Calculated properties

Formula & Space group & Functional & Mean atomic volume [Å³/atom] \\
\hline
tetragonal SnSiGe$_{2}$ & P$\bar{4}$m2 & DFT-PBEsol & 25.5 \\